First-principles data

IGZO (R3m), N_O, ordered model, (3 Ga + 1 Zn)-coordinated O site, neutral, 1 unpaired electron, 1e20 defects/cm³, averaged over directions by r2SCAN + T-matrix and Boltzmann transport (remark: this method missed its lab check; leaves out scattering by the defect's spin or reorientation; the real, disordered material conducts heat much less well) -> lattice thermal conductivity at 200 K 42.2 W/(m K), lattice thermal conductivity at 400 K 17.0 W/(m K), lattice thermal conductivity at 600 K 10.7 W/(m K)
zircon-type hafnium(IV) silicate, Si_Hf, charge +2, spin 1, about C1 symmetry, nucleus: Si with 4 O at 1.57 to 1.67 Å, 3.29 Å from the atom with the most spin by r2SCAN on HSE06 geometries (remark: a lower, rearranged state exists; the isotropic part lacks core polarization) -> isotropic ²⁹Si hyperfine coupling a 15.0 MHz, axial ²⁹Si hyperfine coupling b (A∥ = a + 2b) 0.30 MHz